Computed values

| Compound | Theory | Remark | Harmonic free energy of adsorption at 10 Pa (200 °C) [eV] | Harmonic free energy of adsorption at 10 Pa (300 °C) [eV] | Harmonic free energy of adsorption at 10 Pa (400 °C) [eV] |
|---|---|---|---|---|---|
| CH3C(CH2)OH adsorbed on Co/Si-terminated CoSi2(110) | optB88-vdW//rev-vdW-DF2 | the same calculation in rev-vdW-DF2 missed its lab check on binding energies | 0.02 | 0.31 | 0.60 |
| Si-terminated PtSi(011) slab (axes b < a < c) carrying adsorbed SiO | rev-vdW-DF2 | this method missed its lab check on binding energies | -1.38 | -1.13 | -0.88 |
| CH3F adsorbed on Ir(211) | rev-vdW-DF2 | this method missed its lab check on binding energies | 0.69 | 0.89 | 1.09 |
| adsorbed cyclo-C(CHCH₃)CHCHCHCH on the (111) surface of nickel | r²SCAN+rVV10//rev-vdW-DF2 | the same calculation in rev-vdW-DF2 missed its lab check on binding energies | -1.59 | -1.29 | -1.00 |
| MoOI3 adsorbed on Mo(321) | RPBE//rev-vdW-DF2 | the same calculation in rev-vdW-DF2 missed its lab check on binding energies; a pose with a barely broken bond is lower; some starts fell apart, so it may be short-lived | -3.68 | -3.37 | -3.06 |
| SiClF₃* on Si-terminated TaSi₂(101̄2) | rev-vdW-DF2 | this method missed its lab check on binding energies | 0.88 | 1.11 | 1.33 |
| C2H4 adsorbed on Si-terminated NiSi2(111) | optB88-vdW//rev-vdW-DF2 | the same calculation in rev-vdW-DF2 missed its lab check on binding energies | 0.11 | 0.36 | 0.61 |
| adsorbed CH₃CH(CH₃)CH₃ on Al/Co-terminated CoAl(110) | rev-vdW-DF2 | this method missed its lab check on binding energies | 0.64 | 0.86 | 1.09 |
| PH₃ on Ni-terminated δ-Ni₂Si(100), indexed with b < a < c | r²SCAN+rVV10//rev-vdW-DF2 | the same calculation in rev-vdW-DF2 missed its lab check on binding energies | -0.56 | -0.34 | -0.13 |
| AlClI2 adsorbed on Al-terminated Al3Ta(110) | optB88-vdW//rev-vdW-DF2 | the same calculation in rev-vdW-DF2 missed its lab check on binding energies | -1.15 | -0.87 | -0.60 |
| adsorbed AlH₃ on Al/Ir-terminated IrAl(110) | optB88-vdW//rev-vdW-DF2 | the same calculation in rev-vdW-DF2 missed its lab check on binding energies; a bond is so stretched that an adsorbate may be little more than its pieces | -2.30 | -2.06 | -1.83 |
| cyclo-CH(CH₃)CH₂CH₂CH₂CH₂ adsorbed on the Al/Sc-terminated Al₃Sc(111) surface | rev-vdW-DF2 | this method missed its lab check on binding energies | 0.65 | 0.89 | 1.13 |
| SiCl₂F₂ adsorbed on CsCl-type RuSi(110) with Ru/Si termination | r²SCAN+rVV10//rev-vdW-DF2 | the same calculation in rev-vdW-DF2 missed its lab check on binding energies | 0.78 | 1.01 | 1.25 |
| cyclo-CH₂CH₂CH₂CHCH adsorbed on the Ni/Si-terminated NiSi(111) surface | r²SCAN+rVV10//rev-vdW-DF2 | the same calculation in rev-vdW-DF2 missed its lab check on binding energies | -0.56 | -0.27 | 0.01 |
| MoOCl4 adsorbed on Si-terminated Mo5Si3(110) | r²SCAN+rVV10//rev-vdW-DF2 | the same calculation in rev-vdW-DF2 missed its lab check on binding energies | -2.36 | -2.07 | -1.77 |
| CH₃F* on the Si-terminated RhSi(011) surface (MnP structure type, axes b < a < c) | rev-vdW-DF2 | this method missed its lab check on binding energies | 0.72 | 0.92 | 1.11 |